Computed values

Within r2SCAN on r2SCAN+rVV10 geometries, a surface O atom (bonded to 2 Zn, and to Ga of the adsorbate; 0.2 Å above the adsorbate-free surface's top heavy atom) beside the adsorbed product of the step O-GaMe2* + H2O → O-GaMe(OH)* + CH4 (earlier: GaMe3 binds at O-H and loses Me as CH4) on (0001)-oriented wurtzite-phase ZnO, surface-hydroxylated to 5.6 bridging OH groups/nm² (adsorbate coverage of 0.92 per nm²) (remark: the slab has an unscreened polarization field; the product may have lower forms) is found to have a Bader charge on O in the ground state of -1.28 e and a Bader charge on core-ionised O, counting the hole's positive charge of -0.79 e.